crystal; space group; case; theory; remark; surface energy [J/m²]
Au₇Ag₆; R3̄m; (101̄1) surface, 13.9 Å film; vdW-DF-C09; doubtful: it includes the strain energy of another functional's geometry; 1.28
MgRhPdZn; F4̄3m; (110) surface, 6.4 Å film; r2SCAN+SOC; -; 1.59
La₂CoSi; R3m; (112̄0) surface, 8.1 Å film; r2SCAN meta-GGA; -; 0.98
LaRuPdSi₂; I4̄m2; (100) surface, 6.2 Å film; GGA-PBEsol; -; 1.81
Ca₃AuSn₃Ge₂; P6̄2m; (101̄0) surface, 13.0 Å film; PET-OMAD-S (machine-learned potential); -; 0.58
Y₆Al₂O; Fm3̄m; (111) surface, 16.4 Å film; GGA-PBEsol; -; 1.22
Ir3Se2Te4; C2/m; (110) surface, 3.9 Å film; r2SCAN meta-GGA; -; 0.87
ordered W₀.₅Mo₀.₅AlN₂; P3m1; (112̄0) surface, 6.0 Å film; HISS; doubtful: it includes the strain energy of another functional's geometry; 1.50